Calculated properties

Crystal  Space group  Case  Functional  Remark  Result
Co3Ni2Si10  C2/m  -  MACE-MPA-0 (machine-learned potential)  -  lowest Γ-point phonon frequency excluding acoustic modes (imaginary reported as negative) 110.3 cm⁻¹
AlIn2As3  I-4m2  -  HSE06@PBE  -  calculated E_gap 0.98 eV
AuLa  Cmcm  -  r2SCAN  -  maximum first-shell bond length around gold 3.246 Å
PbMgSe2  R-3m  -  PBEsol  -  formation enthalpy -0.87 eV atom⁻¹
ordered Sn0.5Si0.5O2  F-43m  -  PBEsol  without LO-TO splitting  top zone-centre optical mode 1080 cm⁻¹
Al6P5As  Pmm2  -  LDA  -  formation enthalpy -0.61 eV atom⁻¹
RbKCo2O4  P-1  -  PBE+U  -  largest local magnetic moment (spin contribution) 2.870 Bohr magnetons
GaBN2  P-62m  0.5 GPa  vdW-DF  -  electron effective mass m* 0.38 mₑ
BiPd2Co3As  Fd-3m  -  PBE  -  largest local magnetic moment (spin contribution) 0.920 Bohr magnetons
Ge3S2Se  I4/mmm  -  SevenNet-0 (machine-learned potential)  -  formation enthalpy -0.16 eV atom⁻¹
Sn3CdS4  R-3m  -  PET-MAD-S 1.6 (machine-learned potential)  -  average volume per atom 23.5 Å³ per atom
Bi2Te3-type In2Te3  -  -  PBEsol+D3(BJ)  -  near-Fermi-level density of states (DOS, window half-width ≈ 0.2 eV) 0.281 states/eV per atom
ZnSiN2  R3m  ε_biax = -1.2% in the (0001) plane  PET-OMat-S+D3(BJ) (machine-learned potential)  -  lowest Γ-point phonon frequency excluding acoustic modes (imaginary reported as negative) 158.4 cm⁻¹
ordered Ta0.5Nb0.5S4  P422  sheared by +3.6% between the [100] and [001] axes  PET-MAD-S 1.6 (machine-learned potential)  -  ΔE vs. the undeformed cell 3.398 meV/atom; shear stress 1.584 GPa
ordered In0.5Ga0.5P0.5Sb0.5  P3m1  using the InGaAsSb cell parameters  PBEsol  -  lowest Γ-point phonon frequency excluding acoustic modes (imaginary reported as negative) 43.99 cm⁻¹
BiSbO3  R-3  -  r2SCAN  -  calculated E_gap 2.49 eV